Calculated properties

Within GGA-PBEsol, HfLa2Y (space group Pmmm) is found to have a lowest q = 0 optical phonon frequency ν_opt (minus sign if imaginary) of 55.13 1/cm.

Within HSE, InLuMgSc (space group F-43m) is found to have a lowest q = 0 optical phonon frequency ν_opt (minus sign if imaginary) of 123.5 1/cm.

CsF2 (space group I4/mmm) was studied in HISS, where its lowest q = 0 optical phonon frequency ν_opt (minus sign if imaginary) equals 114.1 1/cm.

Within r²SCAN, L12 Ni3Sn (space group Pm-3m) (+3% biaxial strain in the (001) plane) is found to have a lowest q = 0 optical phonon frequency ν_opt (minus sign if imaginary) of 124.9 1/cm.

FOP (space group P2_1) was studied in DFT-LDA, where its lowest q = 0 optical phonon frequency ν_opt (minus sign if imaginary) equals 106.1 1/cm.

nickel monosilicide (space group P6_3/mmc) was studied in PET-OMat-S (machine-learned potential), where its lowest q = 0 optical phonon frequency ν_opt (minus sign if imaginary) equals 162.6 1/cm.

C4VW3 (space group Pmm2) was studied in GGA-PBEsol, where its lowest q = 0 optical phonon frequency ν_opt (minus sign if imaginary) equals 162.4 1/cm, its electron-phonon coupling strength λ equals 0.377 and its electron mean free path (EMFP) at room temperature equals 6.703 nm.

PdSn2 (space group Fm-3m) was studied in GGA-PBEsol, where its lowest q = 0 optical phonon frequency ν_opt (minus sign if imaginary) equals 130.2 1/cm, its electron-phonon coupling strength λ equals 0.422 and its electron mean free path (EMFP) at room temperature equals 10.72 nm.